Calculated properties

PBEsol predicts that MgZnGa [P63mc] (wavelength: 300, thickness: 10) has a minimum plasma energy over polarizations of 6.99 eV, a middle principal plasma frequency normalised by the highest of 0.71, a R(300 nm) of 82 %, a plasmonic figure of merit −ε′/ε″ at 300 nm of 2.64, a L* of 90 and a red–green coordinate a* of 1. r2SCAN+rVV10 predicts that indium(II) telluride [C2/m] has an average electron effective mass of 0.17 m_0. In experiments on InTe (tetragonal, I4/mcm), the electron mass is 0.09 m_e.